Computed values

Calculations on Pb5SnS6 in C2/m with r2SCAN+rVV10 shifted to the HSE06 gap yield a n(0) of 3.96, an ε_inf of 15.7, a RI at 589 nm of 4.60, a long-wavelength birefringence of 0.006, a double refraction for 589 nm light of 0.067 and an optical absorption edge at 1 μm⁻¹ (direct transitions only) of 0.62 eV. With r2SCAN+U shifted to the HSE06 gap, we obtain for FeRuO4 in P21/c a n(0) of 3.21, an ε_inf of 10.3, a RI at 589 nm of 3.64, a long-wavelength birefringence of 0.049, a double refraction for 589 nm light of 0.335 and an optical absorption edge at 1 μm⁻¹ (direct transitions only) of 1.51 eV.